According to transition-state theory on HSE06-D3(BJ)//r2SCAN+rVV10, the reaction O-H* + ZrCl4 → O-ZrCl3* + HCl at a full inhibitor layer of aniline (bound by aniline + OH* → C6H6N* + H2O; 4.2 per nm²), less one molecule per cell, on amorphous HfO2 with 6.7 OH per nm² (1.19 nm² cell, gas at 10 Pa) (remark: not checked against measurements; one patch of a glass that a learned potential made; with estimated vibrations) has a log10 of the net turnover frequency in s⁻¹ at 150 °C, neglecting competing reactions of -2.3, a log10 of the net turnover frequency in s⁻¹ at 250 °C, neglecting competing reactions of 0.6 and a log10 of the net turnover frequency in s⁻¹ at 350 °C, neglecting competing reactions of 2.6.